DFT results

formula & space group & case & functional & remark & defect formation energy [eV] \\
\hline
ScMnRh6 & Pmmm & neutral scandium-on-manganese antisite (Sc_Mn), 32-atom host supercell, chemical potentials taken from the elemental phases & DFT (PBEsol) & - & -2.04 \\
Hf2Pt9Bi & P4/mmm & neutral platinum vacancy defect (Vac_Pt) (site 2 of 4), 24-atom host supercell, chemical potentials taken from the elemental phases & MACE-MPA-0 (machine-learned potential) & - & 1.98 \\
Ti3VC2N2 & P4/mmm & neutral titanium vacancy defect (Va_Ti) (next to 4 C and 2 N), 32-atom host supercell, chemical potentials taken from the elemental phases & DFT (PBEsol) & - & 6.18 \\
SnMoSe4 & Cm & neutral molybdenum vacancy defect (Vac_Mo), 36-atom host supercell, chemical potentials taken from the elemental phases & HSE06 hybrid DFT & doubtful: it includes the strain energy of another functional's geometry & 1.59 \\
MgCd6Se6Te & R3m & neutral cadmium vacancy defect (Vac_Cd) (site 6 of 6), 42-atom host supercell, chemical potentials taken from the elemental phases & MACE-MPA-0 (machine-learned potential) & - & 2.23 \\
GaTaO4 & Pnc2 & neutral gallium-on-tantalum antisite (Ga_Ta), 24-atom host supercell, chemical potentials taken from the elemental phases & MACE-MPA-0 (machine-learned potential) & - & 7.55 \\
Ti2MnTe6 & P-3m1 & neutral Ti-on-Mn antisite, 36-atom cell, from the pure elements & SevenNet-0 (machine-learned potential) & doubtful: it includes the strain energy of another functional's geometry & -2.11 \\
Al2PAs & R-3m & neutral As vacancy, 32-atom cell, from the pure elements & r2SCAN+SOC & doubtful: it includes the strain energy of another functional's geometry & 1.04 \\
ZrPdSb & Pnma & neutral palladium vacancy defect (Vac_Pd), 24-atom host supercell, chemical potentials taken from the elemental phases & OFR2 & doubtful: it includes the strain energy of another functional's geometry & 0.87 \\
NaLiSiH6 & P312 & neutral lithium vacancy defect (Vac_Li), 72-atom host supercell, chemical potentials taken from the elemental phases & DFT (PBEsol) & - & 3.34 \\
Ti2Au & I4/mmm & neutral hydrogen interstitial defect (H_i), 27-atom simulation cell, Ti-rich chemical potentials & HSE06 hybrid DFT & doubtful: it includes the strain energy of another functional's geometry & -0.46 \\
InGa3As4 & Pm & neutral As-on-In antisite, 32-atom cell, from the pure elements & DFT-LDA & doubtful: it includes the strain energy of another functional's geometry & 1.57 \\